Calculated properties

The point defect Cu_Ni in MnFeNi2 (P4/mmm) (12.5% Cu doping) was studied in DFT-LDA, where its density of states within about 0.4 eV of the Fermi level equals 1.061 states/eV per atom, its spin polarisation near the Fermi level equals -25.92 %, its net spin moment of the cell equals 28.67 μB and its largest spin moment on one atom equals 3.165 μB.